DFT results

ωB97X-D3(BJ) run on gaseous AlMe2(dmp)⁺, doublet, cation of: (3-dimethylaminopropyl)dimethylaluminium finished: shortest center-to-ligand Al-C distance = 1.934 Å, longest Al(center)–C(ligand) distance = 2.367 Å, interatomic distance d(Al-N) = 2.000 Å, minimum C-Al-C angle = 102 °, widest angle at aluminum between two Al–C bonds = 132 °, smallest ∠(C–Al–N) = 86 °
ωB97X-D3(BJ) run on gaseous AlCpCl, name: chloro(cyclopentadienyl)aluminium finished: shortest center-to-ligand Al-C distance = 2.195 Å, longest Al(center)–C(ligand) distance = 2.365 Å, interatomic distance d(Al-Cl) = 2.161 Å, Cl–Al–Cp bond angle = 132 °
PBE0-D3(BJ) run on gaseous Al(CH3CH2CH2CH2)(CH3)2 finished: closest aluminum-carbon contact between central atom and ligand = 1.961 Å, longest Al-C bond length from the central atom to a ligand = 1.97 Å, central-atom Al partial charge, IAO scheme = 1.12 e, q_Bader of the central Al = 2.30 e
ωB97X-D3(BJ) run on gaseous Al(MeCp)Me2⁻, doublet, rearranged, anion of: dimethyl(methylcyclopentadienyl)aluminium (remark: the ion is at best metastable) finished: shortest Al–C interatomic distance = 1.992 Å